Simulation summary

| crystal | method | stretched C–C distance of the dissociating bond in the transition state [angstrom] | modulus of the imaginary harmonic frequency of the transition structure on a rigid slab [cm⁻¹] | net Bader charge on the adsorbate in the activated complex [e] | change in forward activation energy on including zero-point energy [eV] |
|---|---|---|---|---|---|
| surface reaction CCHCHCHC_ads → CHCHC_ads + CHC_ads over Ru(10-11) | rev-vdW-DF2 | 1.99 | 461 | -1.31 | -0.10 |